tetragonal Ba2PuHfN4 (P4mm, no. 99) was studied in r²SCAN, where its m(Pu) equals 3.38 μB. orthorhombic CeRhSb (Pnma, no. 62) was studied in r²SCAN, where its DOS at EF equals 0.98 per eV per atom. Within r2SCAN+rVV10, orthorhombic TaTe3 (Cmcm, no. 63) is found to have a reflectivity at 450 nm of 47 %, a reflectivity at 550 nm of 42 %, a reflectivity at 633 nm of 42 % and a reflectivity at 650 nm of 41 %. Within r²SCAN, tetragonal Hf4NbGa3 (I4/mcm, no. 140) is found to have a Hf 5d electron count per atom (filled states) of 3.0, a centre of gravity of the occupied Hf 5d states with respect to the Fermi energy of -1.78 eV, a Nb 4d electron count per atom (filled states) of 4.2, a centre of gravity of the occupied Nb 4d states with respect to the Fermi energy of -1.83 eV, a Ga 4s electron count per atom (filled states) of 1.1 and a centre of gravity of the occupied Ga 4s states with respect to the Fermi energy of -6.81 eV. Within r2SCAN+rVV10, monoclinic AmS2Cl2 (C2/m, no. 12) is found to have an electron band mass of 4.20 m_0. trigonal BaMgZn2Ge2 (P-3m1, no. 164) was studied in r²SCAN, where its reflectivity at 450 nm equals 54 %, its reflectivity at 550 nm equals 52 %, its reflectivity at 633 nm equals 49 % and its reflectivity at 650 nm equals 48 %. Within r²SCAN, monoclinic Pt2Bi (C2/m, no. 12) is found to have a mean atomic volume of 21 A^3/atom. Within r²SCAN, PtAu(SO4)2 (C2/m) is found to have a ⟨μ_spin(Pt)⟩ including induced moments of 1 μB. orthorhombic ScRhGa4 (Cmcm, no. 63) was studied in r²SCAN, where its imaginary dielectric function ε2 (interband only) at 3 eV equals 18 and its imaginary dielectric function ε2 (interband only) at 5 eV equals 8.5. IrV2S6 (P-1) was studied in r2SCAN+rVV10, where its B/G equals 1.72, its longitudinal sound velocity vL equals 4.01 km s⁻¹, its vt equals 2.29 km s⁻¹, its average elastic wave velocity vm equals 2.55 km s⁻¹, its ΘD equals 288 K and its minimal lattice thermal conductivity (k_min) equals 0.69 W/(m·K). triclinic GaPO3S (P1, no. 1) was studied in r2SCAN + spin-orbit coupling, where its SOC-corrected r2SCAN band gap equals 4.27 eV. rhombohedral Ni3Rh3Ga (R-3, no. 148) was studied in r²SCAN, where its mean Bader charge on nickel atoms equals 0.10 e, its mean Bader charge on rhodium atoms equals -0.28 e and its mean Bader charge on gallium atoms equals 0.55 e. orthorhombic BiRuO4 (Cmcm, no. 63) was studied in r²SCAN, where its shear modulus of elasticity equals 56.9 GPa, its Young's modulus E equals 150 GPa, its Poisson's ratio (μ) equals 0.32, its ρ_calc equals 7.98 g cm⁻³, its inverse volume compressibility equals 127 GPa and its universal anisotropy factor AU equals 2.8. orthorhombic CaMgIrSn (Cmc21, no. 36) was studied in r²SCAN, where its DOS at EF equals 0.39 per eV per atom. tetragonal CsAcNb2O7 (P4/mmm, no. 123) was studied in r²SCAN, where its splitting of the top two valence bands equals 0.00 eV. triclinic KNaAmF6 (P-1, no. 2) was studied in r²SCAN, where its m* of holes at 3° from the a-axis equals 22 m_0. Within r²SCAN, ScW2Mo8 (C2/m) is found to have a C11 of 413 GPa, a C12 of 145 GPa, a C13 of 156 GPa, a C22 of 448 GPa, a C23 of 143 GPa and a C33 of 426 GPa. Within r2SCAN+U, monoclinic KCr(C2O4)2·2H2O (C2/m, no. 12) is found to have a mean Bader charge on potassium atoms of 0.91 e, a mean Bader charge on chromium atoms of 1.94 e, a mean Bader charge on hydrogen atoms of 0.66 e, a mean Bader charge on carbon atoms of 1.73 e and a mean Bader charge on oxygen atoms of -1.24 e. orthorhombic CoAsS (Pmn21, no. 31) was studied in r2SCAN shifted to the HSE06 gap, where its refractive index in the long-wavelength limit equals 3.91, its ε∞ equals 15.3, its n at 589 nm equals 5.13, its Δn (long-wavelength limit) equals 0.159, its birefringence at 589 nm equals 0.481 and its threshold energy for direct absorption of 1 per micrometer equals 1.81 eV. Within r²SCAN, trigonal TiVInC (P-3m1, no. 164) is found to have a mean atomic volume of 14 A^3/atom. Within r²SCAN, tetragonal BaPt2ZnSn (I-4m2, no. 119) is found to have a calculated E_gap of 0.0 eV. Within r²SCAN, tetragonal FeCuAl2 (P4/mmm, no. 123) is found to have a real part of the dielectric function at 633 nm of -1.8 and an absorptive part ε2 of the complex permittivity for 633 nm light of 17. tetragonal Li3CuO3 (P42/mnm, no. 136) was studied in HSE06, where its calculated lowest direct bandgap equals 3.08 eV and its calculated SOC-corrected band gap equals 2.93 eV. When Li3CuO3 (phase not stated) is measured, the band gap is 0.88 eV (298 K, n-type). Within r²SCAN, tetragonal Ca2Rh3PdSn4 (P-4m2, no. 115) is found to have a shear modulus of elasticity of 12.4 GPa, a Young's modulus E of 35.6 GPa, a Poisson's ratio (μ) of 0.44, a ρ_calc of 7.46 g cm⁻³, an inverse volume compressibility of 92.2 GPa and a universal anisotropy factor AU of 1.8.